Calculated properties

- C3Ta2Zr (space group P-3m1, no. 164): PET-OMat-S (machine-learned potential) volume 11.8 Å³ per atom
- demicheleite-(Br) (BiBrS) (space group Pnma, no. 62), -4.5% biaxial strain in the (100) plane: revPBE+D3(BJ) energy relative to the unstrained cell 28.80 meV/atom, mean in-plane stress, positive in tension -4.316 GPa